cubic Mg<sub>2</sub>HfO<sub>4</sub> (Fd-3m), N<sub>O</sub>, 3.12% N-doped by DFT (PBEsol) => net spin moment of the cell 0.998 μB, largest spin moment on one atom 0.481 μB